Simulation summary

Formula	Case	Functional	Remark	Ga 1s binding energy shift without final-state effects, relative to the Ga average in the defect-free film [eV]	Initial-state ΔBE(Ga 1s) vs. the same atom without the defect [eV]
low-density a-InGaZnO4 model with ρ = 5.53 g·cm⁻³	Ga atom (bonded to 4 O; 3.09 Å from the defect) at an O vacancy holding one H (charge -1; as H on metal; the missing O was bonded to 2 In, 1 Ga and 1 Zn; nearest metals Zn at 1.6 Å, In at 2.0 Å, In at 2.7 Å, Ga at 3.3 Å and Zn at 3.4 Å)	r2SCAN meta-GGA	not checked against measurements; a learned potential made the glass; metals trap two of the electrons, and in HSE06 such forms are almost never as stable as charge +1; includes a lasting rearrangement of the glass; without the cell's charged background, about 0.2 eV higher per unit of positive charge; with the core hole its sign may differ	0.06	-0.10
Ga2O3 with an amorphous structure	Ga atom (bonded to 4 O; to 5 O without the defect; 3.10 Å from the defect) at interstitial H (charge -1; as a hydroxyl; nearest metals Ga at 2.0 Å, Ga at 2.5 Å, Ga at 2.5 Å, Ga at 3.1 Å and Ga at 3.7 Å)	r2SCAN meta-GGA	not checked against measurements; a learned potential made the glass; metals trap two of the electrons, and in HSE06 such forms are almost never as stable as charge +1; without the cell's charged background, about 0.2 eV higher per unit of positive charge; with the core hole its sign may differ	-0.18	-0.17
indium gallium oxide (amorphous, 1 In per 1 Ga)	Ga atom (bonded to 4 O; 3.09 Å from the defect) at an O vacancy holding one H (charge -1; as H on metal; the missing O was bonded to 3 In; nearest metals In at 1.6 Å, In at 2.1 Å, Ga at 3.1 Å, In at 3.5 Å and In at 3.6 Å)	r2SCAN meta-GGA	not checked against measurements; a learned potential made the glass; it may ionize in a larger cell; metals trap two of the electrons, and in HSE06 such forms are almost never as stable as charge +1; without the cell's charged background, about 0.2 eV higher per unit of positive charge; with the core hole its sign may differ	0.29	0.04
amorphous oxide with a metal composition of In:Ga:Zn = 1:3:2	Ga atom (bonded to 4 O; to 5 O without the defect; 3.67 Å from the defect) at an O vacancy (charge 0; the missing O was bonded to 1 In, 1 Ga and 1 Zn; nearest metals Zn at 1.5 Å, Ga at 1.6 Å, In at 2.5 Å, Ga at 3.1 Å and Ga at 3.1 Å)	r2SCAN meta-GGA	not checked against measurements; a learned potential made the glass; with the core hole its sign may differ	0.19	0.23
indium gallium oxide (amorphous, 3 In per 1 Ga)	Ga atom (bonded to 5 O; 3.42 Å from the defect) at an O vacancy holding two H (charge 0; as two H on metals; the missing O was bonded to 1 In and 2 Ga; nearest metals Ga at 1.8 Å, In at 2.2 Å, Ga at 2.5 Å, Ga at 2.9 Å and Ga at 3.5 Å)	r2SCAN meta-GGA	not checked against measurements; a learned potential made the glass; with the core hole its sign may differ	-0.21	0.03
amorphous oxide with a metal composition of In:Ga:Zn = 10:1:1	Ga atom (bonded to 4 O; to 5 O without the defect; 3.80 Å from the defect) at interstitial H (charge +1; as a hydroxyl; nearest metals Zn at 2.4 Å, In at 2.6 Å, Ga at 2.6 Å, In at 2.7 Å and In at 2.8 Å)	r2SCAN meta-GGA	not checked against measurements; a learned potential made the glass; without the cell's charged background, about 0.2 eV higher per unit of positive charge; with the core hole its sign may differ	0.18	0.30
amorphous oxide with a metal composition of In:Ga:Zn = 1:2:1	Ga atom (bonded to 4 O; 2.53 Å from the defect) at interstitial H (charge -1; as a hydroxyl; nearest metals Ga at 2.5 Å, Ga at 2.6 Å, Ga at 2.6 Å, In at 2.7 Å and Ga at 3.4 Å)	r2SCAN meta-GGA	not checked against measurements; a learned potential made the glass; metals trap two of the electrons, and in HSE06 such forms are almost never as stable as charge +1; includes a lasting rearrangement of the glass; without the cell's charged background, about 0.2 eV higher per unit of positive charge; with the core hole its sign may differ	0.13	0.46
amorphous In-Ga-Zn oxide (In:Ga:Zn = 3:1:2)	Ga atom (bonded to 4 O; 2.34 Å from the defect) at interstitial H (charge -1; as H on metal; nearest metals Zn at 1.8 Å, In at 1.8 Å, Ga at 2.3 Å, Zn at 2.6 Å and In at 3.5 Å)	r2SCAN meta-GGA	not checked against measurements; a learned potential made the glass; usually not the lowest form at this charge; without the cell's charged background, about 0.2 eV higher per unit of positive charge; with the core hole its sign may differ	0.48	0.13
gallium zinc oxide (amorphous, 1 Ga per 1 Zn)	Ga atom (bonded to 4 O; 3.00 Å from the defect) at an O vacancy holding two H (charge +2; as one H on metal and a hydroxyl; the missing O was bonded to 2 Ga and 2 Zn; nearest metals Ga at 1.8 Å, Zn at 2.6 Å, Zn at 2.9 Å, Ga at 3.0 Å and Zn at 3.1 Å)	r2SCAN meta-GGA	not checked against measurements; a learned potential made the glass; without the cell's charged background, about 0.2 eV higher per unit of positive charge; with the core hole its sign may differ	0.24	0.22
indium gallium oxide (amorphous, 2 In per 1 Ga)	Ga atom (with a share of the trapped electrons; neighbours O at 1.84, 1.90 and 1.96 Å; nearest metal In at 2.68 Å; 4.01 Å from the defect) at interstitial H (charge -1; as a hydroxyl; nearest metals In at 2.5 Å, Ga at 2.5 Å, In at 2.6 Å, In at 2.6 Å and In at 2.9 Å)	r2SCAN meta-GGA	not checked against measurements; a learned potential made the glass; it may ionize in a larger cell; metals trap two of the electrons, and in HSE06 such forms are almost never as stable as charge +1; includes a lasting rearrangement of the glass; without the cell's charged background, about 0.2 eV higher per unit of positive charge; with the core hole its sign may differ	0.09	0.03
gallium zinc oxide (amorphous, 5 Ga per 1 Zn)	Ga atom (bonded to 5 O; 2.57 Å from the defect) at interstitial H (charge +1; as a hydroxyl; nearest metals Zn at 2.4 Å, Ga at 2.6 Å, Ga at 2.6 Å, Zn at 2.8 Å and Zn at 2.8 Å)	r2SCAN meta-GGA	not checked against measurements; a learned potential made the glass; without the cell's charged background, about 0.2 eV higher per unit of positive charge; with the core hole its sign may differ	0.08	0.32
amorphous oxide with a metal composition of In:Ga:Zn = 4:2:3	Ga atom (bonded to 5 O; 3.68 Å from the defect) at an O vacancy (charge 0; the missing O was bonded to 2 In and 2 Zn; nearest metals In at 1.7 Å, In at 2.2 Å, Zn at 2.2 Å, Zn at 2.6 Å and In at 3.4 Å)	r2SCAN meta-GGA	not checked against measurements; a learned potential made the glass; with the core hole its sign may differ	0.11	0.10
amorphous oxide with a metal composition of In:Ga:Zn = 1:3:6	Ga atom (with a share of the trapped electrons; neighbours O at 1.90, 1.92 and 1.92 Å; nearest metal Zn at 2.45 Å; 1.6 Å from the defect) at an O vacancy (charge 0; the missing O was bonded to 1 Ga and 2 Zn; nearest metals Zn at 1.6 Å, Ga at 1.6 Å, Zn at 2.2 Å, Zn at 2.6 Å and Ga at 3.3 Å)	r2SCAN meta-GGA	not checked against measurements; a learned potential made the glass; with the core hole its sign may differ	0.07	0.12